Calculations on an isolated pair of neutral B and Nb atoms (lowest electronic state found, positive if the Nb end is positive) with scalar-relativistic r2SCAN yield a μ(R = 0.4 Å) of 1.23 D, a μ(R = 0.45 Å) of 1.52 D, a μ(R = 0.5 Å) of 1.83 D, a μ(R = 0.6 Å) of 2.49 D, a μ(R = 0.7 Å) of 3.01 D and a μ(R = 0.8 Å) of 3.46 D.

Calculations on an Al atom (bonded to O and 2 C, and to N of the surface) of intact adsorbed AlMe2(OiPr) on amorphous Si3N4 slab terminated by NH2 (4.3 nm⁻²) and NH (4.3 nm⁻²) (θ = 0.86 nm⁻²) with HSE06 ΔSCF on r2SCAN+rVV10 geometries (remark: not checked against measurements; one small patch, and a learned potential made the glass; the surface is metastable, as it has a lower form) yield an EB(Al 2p3/2) − EB(Al 2p3/2 of gaseous AlMe2(OiPr), site bonded to O and 2 C) of -2.66 eV.

Calculations on an O atom (neighbours In at 2.02 Å (which has 4 O), In at 2.06 Å (6 O), In at 2.22 Å (6 O); 3.05 Å from the defect) at an O vacancy holding one H (charge +1; as H on metal; the missing O was bonded to 3 In and 1 Ga; nearest metals Ga at 1.8 Å, In at 2.3 Å, In at 2.4 Å, In at 2.8 Å and In at 3.7 Å) in a-InGaO (In:Ga = 3:1) with LAK on r2SCAN geometries (remark: such values missed their lab check; a learned potential made the glass) yield a ¹⁷O QCC (C_Q) of 5.21 MHz and an EFG asymmetry parameter η of 0.22.

Calculations on an As dopant on a Zn site in wurtzite ZnO (defects of charge +1 at 1×10²⁰ cm⁻³, no scattering by free electrons or holes, mean over crystal directions) with PBEsol (partly with r2SCAN force constants) + T-matrix and Boltzmann transport (remark: the same calculation in r2SCAN missed its lab check on dopants that give free carriers; rough, as an atom is too loosely held to be harmonic; rough, as it relaxed to another structure than r2SCAN's; that move may be an artifact of one k-point) yield a lattice thermal conductivity at 300 K with defect scattering from the mass difference only of 46.1 W m-1 K-1.